First-principles data

Compound	Case	Functional	Remark	Electric quadrupole interaction constant C_Q(⁶⁷Zn) [MHz]
a-InGaZnO₄ obtained at a quenching rate of 270 K ps⁻¹	Zn atom (bonded to 4 O at 1.88 to 2.09 Å), defect-free quenched configuration #2	r²SCAN with semicore states	such values missed their lab check; a learned potential made the glass	-28.9